Computed values

polar orthorhombic (Pca21) HfO2 with Ca on 3.12% of the cation sites and Nb on 6.25% of the cation sites, zero pressure, single Hf29Nb2CaO64 SQS realization, uniform (no nucleation or domain walls) switching through the tetragonal phase
functional: HSE06 on r2SCAN+rVV10 geometries
calculated band-gap energy (at the transition state): 4.84 eV

ZB GaN containing 4.17% lithium and 8.33% hafnium (cation basis), no applied stress, one SQS realization with cell contents Ga42Hf4Li2N48
functional: r2SCAN
remark: the same calculation in HSE06 missed its lab check
calculated band-gap energy (counting any defect levels): 1.63 eV

polar orthorhombic (Pca21) HfO2 with S on 1.56% of the anion sites, Hf32O63S cell relaxed to zero stress, P reversal in 32 f.u., lowest-energy path obtained with no constraints imposed
functional: HSE06 on r2SCAN+rVV10 geometries
calculated band-gap energy (at the transition state): 5.00 eV

antipolar Pbca phase of HfO2 with Al substituted on 12.5% of the cation sites and 3.12% of the O sites vacant for charge compensation, epitaxially strained to the (111) plane of the polar phase at 0% biaxial strain, in its own lowest-energy orientation, single Hf28Al4O62 SQS
functional: PBEsol
remark: not checked against measurements
calculated band-gap energy (counting any defect levels): 3.98 eV

CdI2-type ZnBr2 layer stacked antiparallel on ZrSe2 in the AbC AcB configuration, stacking sequence read from the bottom up, capital letters denote anions, lattice-matched by strain
functional: HSE06 on r2SCAN+rVV10 geometries
remark: not checked against measurements
calculated band-gap energy: 1.10 eV

antipolar orthorhombic Pbca Hf0.5Zr0.5O2, epitaxially strained to the (101) plane of the polar phase at +1% biaxial strain, in its own lowest-energy orientation, single Hf16Zr16O64 SQS
functional: PBEsol
remark: not checked against measurements
calculated band-gap energy: 3.90 eV

ZB AlN containing 12.5% calcium and 12.5% tin (cation basis), no applied stress, one SQS realization with cell contents Al36Ca6Sn6N48
functional: HSE06 on r2SCAN+rVV10 geometries
remark: this method missed its lab check
calculated band-gap energy (counting any defect levels): 2.69 eV

polar orthorhombic (Pca21) ZrO2 with Al on 6.25% of the cation sites and Cl on 3.12% of the anion sites, no applied stress, one SQS realization with cell contents Zr30Al2O62Cl2
functional: HSE06 on r2SCAN+rVV10 geometries
remark: not checked against measurements
calculated band-gap energy (counting any defect levels): 5.41 eV

ZB GaN containing 8.33% lithium and 16.7% zirconium (cation basis), no applied stress, one SQS realization with cell contents Ga36Zr8Li4N48
functional: HSE06 on r2SCAN+rVV10 geometries
remark: this method missed its lab check
calculated band-gap energy (counting any defect levels): 1.81 eV

polar orthorhombic HfO2 (space group Pca2_1) with compensating V_O on 1.56% of O sites and La on 6.25% of cation sites, the dopants filling adjacent cation planes normal to the b axis in turn, no applied stress or strain, modeled with a Hf30La2O63 cell
functional: HSE06
remark: not checked against measurements
calculated band-gap energy (counting any defect levels): 5.15 eV

a bilayer of PtSSe (Se-Pt-S from the bottom) on SnS2 in AbC BcA stacking, sites lettered from the bottom, anions in capitals, strained to a common lattice
functional: rev-vdW-DF2 with spin-orbit coupling
remark: not checked against measurements
calculated band-gap energy: 0.35 eV

sphalerite-structure AlN:Sb (8.33 at.% of cations), no applied stress, one SQS realization with cell contents Al44Sb4N48
functional: HSE06 on r2SCAN+rVV10 geometries
remark: this method missed its lab check
calculated band-gap energy (counting any defect levels): 1.24 eV